PBE0-D3(BJ)//ωB97X-D3(BJ) predicts that the gas-phase dissociation YMe2(OH) → YMe2 + OH (remark: not checked against measurements) has a bond dissociation energy at 0 K of 5.22 eV.

r2SCAN+rVV10 predicts that Pca2₁ Hf0.5Zr0.5O2 with 6.25% Ce on the cation sites ((001) film at -3% biaxial strain, one quasi-random Hf15Zr15Ce2O64 cell, single domain, axis 1 the long one and 3 along the polarization as counted from fluorite) (remark: not checked against measurements) has an elastic constant C44 of 95 GPa, an elastic constant C55 of 104 GPa and an elastic constant C66 of 153 GPa.

transition-state theory on optB88-vdW//r2SCAN+rVV10 predicts that the reaction Hf(MeCp)2Me(OMe) → Hf(MeCp)2(OMe)* + Me* (Hf(MeCp)2Me(OMe) = methoxo(methyl)bis(methylcyclopentadienyl)hafnium) on pristine TiN(100) (1.16 nm² cell, gas at 10 Pa) (remark: r2SCAN+rVV10 missed its lab check on sticking probabilities; a higher saddle may lie on the way; crowded by its periodic images) has a Arrhenius activation energy of the reaction from the adsorbed state (250 °C) of 0.64 eV, a log10 of the rate constant of the reaction from the adsorbed state in s⁻¹ (250 °C) of 6.3, a log10 of the reverse rate constant in s⁻¹ (250 °C) of 4.6 and a log10 of the forward rate per site in s⁻¹, ignoring the reverse reaction (250 °C) of 1.9.

r2SCAN+rVV10 predicts that the reaction Ru(tmm)(CO)3 → Ru(tmm)(CO)2* + CO* (Ru(tmm)(CO)3 = tricarbonyl(trimethylenemethane)ruthenium) at a full inhibitor layer of benzenethiol (bound by PhSH → C6H5* + S* + ½ H2; 1.9 per nm²) on bare Ru(0001) (1.57 nm² cell) (remark: the inhibitors move aside, over an unknown barrier) has a Bader charge of the reacting C atom at the transition state of 0.56 e.